Mg$_{5}$Pd$_{2}$Sr [Immm, #71], (010) face, 12.2 Å film by mBEEF (remark: doubtful: it includes the strain energy of another functional's geometry) -> surface formation energy 0.78 J/m^2
Nb3WMo8 [Immm], (001) surface, 9.5 Å film by HSEsol (remark: doubtful: it includes the strain energy of another functional's geometry) -> surface formation energy 4.00 J/m^2
Bi$_{2}$SeTe$_{2}$ [P2$_{1}$/m, #11], (010) face, 10.8 Å film by BLYP (remark: doubtful: it includes the strain energy of another functional's geometry) -> surface formation energy 0.04 J/m^2
Au$_{2}$BiSn [P$\bar{6}$m2, #187], (11$\bar{2}$0) face, 4.5 Å film by r²SCAN+SOC (remark: doubtful: it includes the strain energy of another functional's geometry) -> surface formation energy 0.44 J/m^2